Simulation summary

DFT (r2SCAN) run on L10 NiPt (space group P4/mmm), dilute Cu solute (remark: it replaces Ni; with a chemical potential of -0.16 eV for the replaced atom) finished: heat of solution ΔH_sol from the pure element = -0.27 eV
DFT (r2SCAN) run on TaRhGe (space group Pnma), dilute As solute (remark: it replaces Ge; with a chemical potential of -0.69 eV for the replaced atom) finished: heat of solution ΔH_sol from the pure element = -0.69 eV
DFT (r2SCAN) run on AlTi₄N₃ (space group P6₃/mmc), Co as a dilute alloying solute (remark: it replaces Al; with a chemical potential of -0.69 eV for the replaced atom) finished: heat of solution ΔH_sol from the pure element = 0.87 eV
DFT (r2SCAN) run on ZrCuSiP (space group P4/nmm), Sb as a dilute alloying solute (remark: it replaces Si; with a chemical potential of 0.0 eV for the replaced atom) finished: heat of solution ΔH_sol from the pure element = 1.02 eV
DFT (r2SCAN) run on MoP (space group P-6m2), dilute W solute (remark: it replaces Mo; with a chemical potential of -1.16 eV for the replaced atom) finished: heat of solution ΔH_sol from the pure element = -0.63 eV
DFT (r2SCAN) run on HfPdSb (space group Pnma), Mn as a dilute alloying solute (remark: it replaces Pd; with a chemical potential of -0.97 eV for the replaced atom) finished: heat of solution ΔH_sol from the pure element = -0.01 eV
DFT (r2SCAN) run on MnB₄ (space group Pnnm), dilute La(Mn) (remark: with a chemical potential of -1.18 eV for the replaced atom) finished: heat of solution ΔH_sol from the pure element = 9.61 eV
DFT (r2SCAN) run on A15 V₃Si (space group Pm-3n), Ga as a dilute alloying solute (remark: it replaces Si; with a chemical potential of -1.87 eV for the replaced atom) finished: heat of solution ΔH_sol from the pure element = -0.75 eV
DFT (r2SCAN) run on NbVP (space group Pnma), dilute O(P) (remark: with a chemical potential of -2.75 eV for the replaced atom) finished: heat of solution ΔH_sol from the pure element = -2.08 eV
DFT (r2SCAN) run on CaPdSi (space group P21/c), dilute Cu solute (remark: it replaces Pd; with a chemical potential of -1.19 eV for the replaced atom) finished: heat of solution ΔH_sol from the pure element = 0.15 eV
DFT (r2SCAN) run on FeSi-type MnSi, dilute C(Si) (remark: with a chemical potential of -0.14 eV for the replaced atom) finished: heat of solution ΔH_sol from the pure element = 2.99 eV
DFT (r2SCAN) run on Ti₂Ge₃Si (space group Pmma), Nb as a dilute alloying solute (remark: it replaces Ti; with a chemical potential of -1.33 eV for the replaced atom) finished: heat of solution ΔH_sol from the pure element = -0.76 eV
DFT (r2SCAN) run on Ti2AlO (space group P63/mmc), dilute Ge solute (remark: it replaces Al; with a chemical potential of -0.72 eV for the replaced atom) finished: heat of solution ΔH_sol from the pure element = -0.88 eV
DFT (r2SCAN) run on Cu3Au-type Sc₃In, Sn as a dilute alloying solute (remark: it replaces In; with a chemical potential of -1.46 eV for the replaced atom) finished: heat of solution ΔH_sol from the pure element = -2.02 eV
DFT (r2SCAN) run on Zr3Te (space group I-4), dilute Al solute (remark: it replaces Te; with a chemical potential of -2.31 eV for the replaced atom) finished: heat of solution ΔH_sol from the pure element = -1.31 eV
DFT (r2SCAN) run on C40 NbSi₂, V as a dilute alloying solute (remark: it replaces Nb; with a chemical potential of -1.61 eV for the replaced atom) finished: heat of solution ΔH_sol from the pure element = -1.10 eV